{"compound": "tetragonal BaRu2Ge2B", "space_group": "P4/mmm, No. 123", "method": "r2SCAN meta-GGA", "heat of formation [eV per atom]": -0.45}
{"compound": "monoclinic La6RhAu2", "space_group": "P21/c, No. 14", "method": "r2SCAN meta-GGA", "heat of formation [eV per atom]": -0.59}
{"compound": "orthorhombic CsSrFeF6", "space_group": "Imma, No. 74", "method": "r2SCAN+U", "heat of formation [eV per atom]": -3.29}
{"compound": "hexagonal NbFeAl", "space_group": "P-62m, No. 189", "method": "r2SCAN meta-GGA", "heat of formation [eV per atom]": -0.18}
{"compound": "tetragonal MoF4", "space_group": "P42/mnm, No. 136", "method": "r2SCAN+U+rVV10", "heat of formation [eV per atom]": -2.65}
{"compound": "monoclinic C8H16CuF6N4O4", "space_group": "C2/c, No. 15", "method": "r2SCAN+rVV10", "heat of formation [eV per atom]": -0.74}
{"compound": "Na6HF5", "space_group": "C2/m", "method": "r2SCAN meta-GGA", "heat of formation [eV per atom]": -2.50}
{"compound": "cubic MnCoNiSi", "space_group": "F-43m, No. 216", "method": "r2SCAN meta-GGA", "heat of formation [eV per atom]": -0.46}
{"compound": "cubic Y3Co4Ge4", "space_group": "I-43m, No. 217", "method": "r2SCAN meta-GGA", "heat of formation [eV per atom]": -0.56}
{"compound": "monoclinic Pd6CuAg2", "space_group": "C2/m, No. 12", "method": "r2SCAN meta-GGA", "heat of formation [eV per atom]": -0.04}
{"compound": "K2MoAs2O9", "space_group": "P21/c", "method": "r2SCAN meta-GGA", "heat of formation [eV per atom]": -1.81}
{"compound": "cubic RaHg4F12", "space_group": "Im-3m, No. 229", "method": "r2SCAN meta-GGA", "heat of formation [eV per atom]": -1.86}
{"compound": "orthorhombic Ba3Ga2Si2", "space_group": "Immm, No. 71", "method": "r2SCAN meta-GGA", "heat of formation [eV per atom]": -0.56}
{"compound": "tetragonal Ba2Ir3PtSn4", "space_group": "P-4m2, No. 115", "method": "r2SCAN meta-GGA", "heat of formation [eV per atom]": -0.55}
{"compound": "monoclinic CsPbCoCl5", "space_group": "C2/c, No. 15", "method": "r2SCAN+U+rVV10", "heat of formation [eV per atom]": -1.45}
{"compound": "orthorhombic BaPd5Sn3", "space_group": "Cmcm, No. 63", "method": "r2SCAN meta-GGA", "heat of formation [eV per atom]": -0.64}